r²SCAN+rVV10 run on free-standing HfO2 slab (parent phase: tetragonal P42/nmc, orientation: (101), cation layers: 6), hkl for a 3.6 × 3.6 × 5.2 Å cell, adsorbate-free, 2 Hf → Gd substitution + 1 O vacancy per 45 Å² cell, Gd in cation layer 1 from the surface (remark: not checked against measurements; the doped film is only metastable) finished: ΔE_sol (host + bixbyite Gd2O3 → doped host + monoclinic HfO2) = -0.984 eV per Gd, dopant-induced shift in the vacuum-level step ΔE_vac (dopant side minus far side) = -0.14 eV
one-shot HSE06 on r²SCAN+rVV10 orbitals and geometries run on freestanding (001)-oriented Hf0.5Zr0.5O2 thin film 6 cation layers thick, cut from the ferroelectric orthorhombic Pca2_1 phase, polar axis c, Hf and Zr in alternate planes, 1×2 cell, with 2 × (OH⁻ added on the positive face and H⁺ added on the negative face), doped with 2 Gd for Hf and 1 O vacancy per 53 Å² cell, dopants in the outermost cation layer at the polarization's negative face (remark: not checked against measurements) finished: ΔE_sol (host + bixbyite Gd2O3 → doped host + monoclinic HfO2) = -0.434 eV per Gd
r²SCAN+rVV10 run on free-standing ZrO2 slab (parent phase: monoclinic P21/c, orientation: (-111), cation layers: 6), no surface passivation, Gd incorporated on Zr sites of the second cation layer from the top, 2 per 44 Å² cell along with 1 oxygen vacancy (remark: not checked against measurements) finished: ΔE_sol (host + bixbyite Gd2O3 → doped host + monoclinic ZrO2) = 0.362 eV per Gd, dopant-induced shift in the vacuum-level step ΔE_vac (dopant side minus far side) = -0.07 eV